Computed values

ωB97M(2)//PBE0-D3(BJ) predicts that the gas-phase reaction Si(tBu)F3 → SiHF3 + Me2C=CH2 (remark: not checked against measurements) has an enthalpy of reaction at 298 K of 118.4 kJ mol⁻¹.
r2SCAN+rVV10//PBE0-D3(BJ) gives the gas-phase reaction SiFI3 → SiFI2 + I an enthalpy of reaction at 298 K of 276.2 kJ mol⁻¹.
ωB97M-V//ωB97X-D3(BJ) gives the gas-phase ligand exchange Si(CH3)3(N(CH3)2) + Si2H6 → SiH(CH3)3 + CH3N(CH3)SiH2SiH3 (remark: not checked against measurements) a ΔH_rxn at 298 K of 16.9 kJ mol⁻¹, a molar Gibbs energy change on reaction at 100 °C and a pressure of 1 bar of 11.7 kJ mol⁻¹, a molar Gibbs energy change on reaction at 200 °C and a pressure of 1 bar of 10.5 kJ mol⁻¹, a molar Gibbs energy change on reaction at 300 °C and a pressure of 1 bar of 9.3 kJ mol⁻¹ and a molar Gibbs energy change on reaction at 400 °C and a pressure of 1 bar of 8.2 kJ mol⁻¹.
CCSD(T)//ωB97X-D3(BJ) gives the oxidative addition RhH(CO)3(g) + H2O(g) → RhH2(OH)(CO)3(g) (remark: the same calculation in ωB97M-V missed its lab check on transition metals' reaction enthalpies; a species has a lower, rearranged form) a ΔH_rxn at 298 K of 76.4 kJ mol⁻¹.
r2SCAN+rVV10//PBE0-D3(BJ) predicts that the gas-phase reaction SiCl3CH3 → SiCl2CH3 + Cl (remark: not checked against measurements) has an enthalpy of reaction at 298 K of 457.5 kJ mol⁻¹.
CCSD(T)//ωB97X-D3(BJ) predicts that the gas-phase reaction HfCl4 + cyclo[OSiH2OSiH2] → Hf(OSiH2OSiH2Cl)Cl3 (second reactant: a molecular model of a siloxane ring of two Si; surface modeled: silica) (remark: not checked against measurements; the new group bends back onto the metal, which a surface may not allow) has a ΔH_rxn at 298 K of -136.1 kJ mol⁻¹.
r2SCAN-D4//ωB97X-D3(BJ) predicts that vapor-phase SiH2 insertion into a bond of GeH4 producing GeH3SiH3 has a ΔH_rxn at 298 K of -263.6 kJ mol⁻¹.
PW6B95-D3(BJ)//ωB97X-D3(BJ) predicts that the protonolysis channel of the gas-phase NbF5 + HN(CH3)2 reaction leading to Nb(N(CH3)2)F4 + HF (remark: the same calculation in ωB97M-V missed its lab check on transition metals' reaction enthalpies) has a ΔH_rxn at 298 K of 37.6 kJ mol⁻¹.
ωB97M-V//PBE0-D3(BJ) in PySCF predicts that the gas-phase reaction Al(dmap)Cl2 → Al(CH3NCH2CH(CH3)O)Cl2 + CH3 (dmap: 1-dimethylamino-2-propoxide) (remark: not checked against measurements) has an enthalpy of reaction at 298 K of 335.3 kJ mol⁻¹.
r2SCAN-D4//ωB97X-D3(BJ) predicts that the gas-phase ligand exchange SnCl4 + AlH(CH3)2 → SnHCl3 + Al(CH3)2Cl (remark: not checked against measurements) has a ΔH_rxn at 298 K of -105.4 kJ mol⁻¹.
r2SCAN-D4//ωB97X-D3(BJ) predicts that the gas-phase silylation Cu(P(CH3)3)(acac) + SiH4 → Cu(P(CH3)3)(SiH3) + Hacac (Hacac: acetylacetone (enol), acac: acetylacetonate) (remark: not checked against measurements) has a ΔH_rxn at 298 K of 92.0 kJ mol⁻¹.
ωB97M(2)//PBE0-D3(BJ) predicts that the gas-phase reaction Ta(NEtMe)5 → TaH(NEtMe)4 + MeN=CHMe (remark: not checked against measurements) has an enthalpy of reaction at 298 K of 142.7 kJ mol⁻¹.
PBE0-D3(BJ) gives the gas-phase reaction Mo(OiPr)5 → MoH(OiPr)4 + Me2CO (remark: not checked against measurements) an enthalpy of reaction at 298 K of 165.9 kJ mol⁻¹ and an entropy of reaction at 298 K and 1 bar of 199 J/(mol K).
PW6B95-D3(BJ)//ωB97X-D3(BJ) predicts that the gas-phase reaction CH3CH2SH + SiH(NH2)3 → H2 + Si(NH2)3(SCH2CH3) (second reactant: a molecular model of a hydride on nitride; surface modeled: silicon nitride) (remark: not checked against measurements) has a ΔH_rxn at 298 K of -57.0 kJ mol⁻¹.
ωB97M-V//PBE0-D3(BJ) predicts that the gas-phase reaction As(NMe2)3 + HF → AsF(NMe2)2 + HNMe2 (remark: not checked against measurements) has an enthalpy of reaction at 298 K of -53.4 kJ mol⁻¹, a Δ_rG (298 K, 1 bar) of -67 kJ mol⁻¹, a Δ_rG (500 K, 1 bar) of -76 kJ mol⁻¹ and a Δ_rG (700 K, 1 bar) of -84 kJ mol⁻¹.
ωB97M(2)//PBE0-D3(BJ) predicts that the gas-phase reaction SiBr4 + NH3 → SiBr3(NH2) + HBr has an enthalpy of reaction at 298 K of 12.8 kJ mol⁻¹.
PBE0-D3(BJ) predicts that the gas-phase reaction SiCl3(NHiPr) → SiHCl3 + HN=CMe2 (remark: not checked against measurements) has an enthalpy of reaction at 298 K of 162.4 kJ mol⁻¹ and an entropy of reaction at 298 K and 1 bar of 169 J/(mol K).
CCSD(T)//ωB97X-D3(BJ) gives the gas-phase reaction Al(CH3)3 + cyclo[NHSiH2NHSiH2] → Al(NHSiH2NHSiH2CH3)(CH3)2 (second reactant: a molecular model of a silazane ring of two Si; surface modeled: silicon nitride) (remark: not checked against measurements; the new group bends back onto the metal, which a surface may not allow; a structure keeps a stray imaginary mode) a ΔH_rxn at 298 K of -166.4 kJ mol⁻¹.
CCSD(T)//PBE0-D3(BJ) predicts that the gas-phase reaction Al(EtCp)(CH3)2 → Al(cyclo[C(CH2CH2)CHCHCHCH])(CH3) + CH4 (remark: not checked against measurements) has an enthalpy of reaction at 298 K of 59.2 kJ mol⁻¹.
rev-vdW-DF2//PBE0-D3(BJ) predicts that the gas-phase reaction CH3CHCHCCH → CH2CHCHCCH + H has an enthalpy of reaction at 298 K of 335.7 kJ mol⁻¹.
optB88-vdW//PBE0-D3(BJ) gives the gas-phase reaction SiH3N(CH3)2 → SiH2N(CH3)2 + H (remark: not checked against measurements) an enthalpy of reaction at 298 K of 357.1 kJ mol⁻¹.
r2SCAN-D4//ωB97X-D3(BJ) predicts that the gas-phase reaction CoCp2 + SiH(NH2)3 → CoHCp + Si(NH2)3(cyclo[CHCHCHCHCH]) (second reactant: a molecular model of a hydride on nitride; surface modeled: silicon nitride) (remark: not checked against measurements) has a ΔH_rxn at 298 K of 182.2 kJ mol⁻¹.
PBE0-D3(BJ) gives the gas-phase reaction Rh(C5Me5)(CO)2 + NH3 → Rh(NH2)(CO)2 + C5Me5H (remark: not checked against measurements) an enthalpy of reaction at 298 K of 185.4 kJ mol⁻¹ and an entropy of reaction at 298 K and 1 bar of 43 J/(mol K).
r2SCAN-D4//ωB97X-D3(BJ) predicts that the gas-phase proton-transfer reaction MoO2F2 + HCOOH → MoO2(HCOO)F + HF (remark: the same calculation in ωB97M-V missed its lab check on transition metals' reaction enthalpies) has a ΔH_rxn at 298 K of 18.3 kJ mol⁻¹.